Calculated properties

indium zinc oxide (amorphous, 2 In per 1 Zn), O atom (bonded to 2 In and 2 Zn; 3.49 Å from the defect) at an O vacancy (charge 0; the missing O was bonded to 1 In and 2 Zn; nearest metals Zn at 1.7 Å, In at 1.8 Å, Zn at 2.4 Å, In at 3.5 Å and In at 3.5 Å) by r²SCAN (remark: such values missed their lab check; a learned potential made the glass; includes a lasting rearrangement of the glass) → quadrupole coupling C_Q of ¹⁷O -1.77 MHz, field-gradient asymmetry η 0.77
indium zinc oxide (amorphous, 1 In per 2 Zn), O atom (bonded to 4 In; 2.77 Å from the defect) at interstitial H (charge -1; as H on metal; nearest metals Zn at 1.6 Å, In at 2.2 Å, Zn at 2.4 Å, In at 3.1 Å and Zn at 3.1 Å) by LAK on r2SCAN geometries (remark: such values missed their lab check; a learned potential made the glass; usually not the lowest form at this charge) → quadrupole coupling C_Q of ¹⁷O -2.45 MHz